First-principles data

crystal, space group, case, method, EA [eV]
PbSb2O6-type CaSb2O6, P-31m, "(10-10) face, top layer half a layer of CaO2, then Sb, from the bulk band edges", HSE06, 3.67
tetragonal CdZn4Se5, I-4m2, "(001) face, top layer half a layer of Zn, then Se, Zn, Se, Zn, Se and Cd, from the bulk band edges", r²SCAN, 4.07
AlGeP, P3m1, "(10-11) surface, ending in Ge over Al, from the bulk band edges", r²SCAN, 3.99
monoclinic Ge(SO3)2, P21/c, "(10-1) face, top layer O, then O, from the bulk band edges", r²SCAN, 4.81
tetragonal CdIn2SiAs4, I-42m, "(110) face, top layer CdSiAs2, then As, from the bulk band edges", HSE06, 4.47
monoclinic Bi3AsSe3, P21/m, "(001) face, top layer Se, then BiAs, from the bulk band edges", HSE06, 4.21
cubic Zn4B6O12Te, I-43m, "(100) face, top layer half a layer of B, then 2 Zn, from the bulk band edges", r²SCAN, 2.67
trigonal La6TiGe2S14, P3, "(10-10) face, top layer S, then S and La, from the bulk band edges", HSE06, 3.41
Cs2CuF6, I4/mmm, "(101) surface, ending in Cs over 3 F, from the bulk band edges", r²SCAN, 6.95
monoclinic SrVO2(PO4), P21/c, "(100) face, top layer O, then O and VP, from the bulk band edges", HSE06, 5.30
monoclinic PdSiS3, C2/m, "(20-1) face, top layer S, then Pd, from the bulk band edges", HSE06, 4.38
triclinic Ag3FeF8, P1, "(010) face, top layer F, then F and 2 Ag, from the bulk band edges", HSE06, 6.26
tetragonal Ca3Al2O6, I4/mmm, "(001) face, top layer O, then Ca, from the bulk band edges", HSE06, 0.93
tetragonal Rb3Mn2Cl7, I4/mmm, "(101) face, top layer half a layer of Rb, then Cl, Rb and Cl, from the bulk band edges", r2SCAN+U+rVV10, 1.30
alpha-MnMoO4, C2/m, "(110) surface, ending in O over O and Mn2O4, from the bulk band edges", r2SCAN+U, 3.18
chalcopyrite-type AgFeS2, -, "(101) face, top layer Ag, then S, from the bulk band edges", r²SCAN, 5.12
murdochite-type Ni6MnO8, Fm-3m, "(100) face, top layer O, then Ni4O2, from the bulk band edges", HSE06, 2.91
rhombohedral Sr3GeN3, R-3, "(01-12) face, top layer Sr, then N, from the bulk band edges", r²SCAN, 2.49
Sr3WO6, P21/c, "(001) surface, ending in O over O and SrW, from the bulk band edges", HSE06, 1.78
orthorhombic BaAu2SiTe4, I222, "(011) face, top layer half a layer of Ba, then Te, from the bulk band edges", HSE06, 3.11
Ba3ZrS5, I4/mcm, "(112) surface, ending in half a plane of Ba4S2 over 2 S, from the bulk band edges", HSE06, 1.54
BiAlS3, P21/c, "(001) surface, ending in S over Al, from the bulk band edges", r2SCAN+rVV10, 3.78
monoclinic Sr6Se5S, C2/m, "(010) face, top layer Sr2Se2, then Sr2SeS, from the bulk band edges", r2SCAN+rVV10, 2.37
orthorhombic YCuO3, Pbcm, "(111) face, top layer O, then CuO2, from the bulk band edges", HSE06, 4.72